La2Rh (space group Fm-3m, #225) / optB88-vdW / average DOS within approximately ±0.2 eV of the Fermi level: 1.052 states/eV per atom / avg. Fermi velocity v_F: 4.209 10⁵ m/s / elastic stiffness coefficient c11: 117.2 GPa / elastic stiffness coefficient c12: 39.76 GPa / elastic stiffness coefficient c44: -7.45 GPa
FeF4 (space group Cmmm, #65), uniaxially strained by +1.5% along [100] / LC-ωPBE (remark: not the ground state) / theoretical E_gap: 8.24 eV
YLa (space group P-3m1, #164) / HSE06 / elastic stiffness coefficient c44: 13.11 GPa / Voigt-Reuss-Hill Poisson ratio ν_VRH: 0.293 / polycrystalline longitudinal sound velocity: 3.154 km s⁻¹ / transverse sound velocity v_t of the polycrystalline aggregate: 1.706 km s⁻¹ / Debye temperature from elastic constants: 170.8 K
HgNi (space group Pm-3m, #221), (001) biaxial strain, ε_∥ = -2.25%, ε_⊥ = 0 / r2SCAN / lowest Γ-point phonon frequency excluding acoustic modes (imaginary reported as negative): 195.7 cm-1
RbNiSbF6 (space group P3, #143) / CHGNet 0.3.0 (machine-learned potential) / Voigt–Reuss–Hill shear modulus: 7.22 GPa / Hill-averaged Young's modulus: 18.96 GPa / elastic stiffness coefficient c11: 42.33 GPa / elastic stiffness coefficient c12: 22.44 GPa / elastic stiffness coefficient c13: 10.20 GPa / elastic stiffness coefficient c33: 13.94 GPa
In2PbBr2I2 (space group C2/m, #12), (100) biaxial strain, ε_∥ = +2.4%, ε_⊥ = 0 / r2SCAN / lowest Γ-point phonon frequency excluding acoustic modes (imaginary reported as negative): 19.04 cm-1 / ε_∞ (isotropic average): 5.511 / polarization-averaged long-wavelength refractive index: 2.348
Ba2Zn (space group I4/mmm) / r2SCAN / enthalpy of formation: -0.15 eV/atom
RbKAuAs (space group P2_1/m, #11) / r2SCAN / theoretical E_gap: 1.22 eV
Nb2W2O11 (space group R-3m, #166) / MACE-MPA-0+D3(BJ) (machine-learned potential) / atomic volume: 16.4 Å³ per atom
ordered Ga0.5Al0.5N (space group P-4m2, #115), (001) plane strained biaxially by -0.8% / PBEsol on HSE06 bands+SOC (remark: doubtful) / direction-averaged hole drift mobility at 300 K: 56.19 cm²/Vs / mean mobility of holes parallel to the strained plane at 300 K: 65.24 cm²/Vs / hole drift mobility perpendicular to the plane of strain (T = 300 K): 38.08 cm²/Vs; vs experiment: Ga0.5Al0.5N (alloy, wurtzite, P63mc): hole mobility = 2.7 cm²/(V s) (film, 2.2e+17 carriers per cm³, p-type, Mg-doped, on AlN/sapphire template)
PbSe2 (space group Pnnm, #58) / HSE06 / theoretical E_gap: 0.96 eV
KRb3Mg4Bi4 (space group I4mm, #107) / PET-MAD-S 1.6 (machine-learned potential) / transverse sound velocity v_t of the polycrystalline aggregate: 1.677 km s⁻¹ / Debye temperature from elastic constants: 168.8 K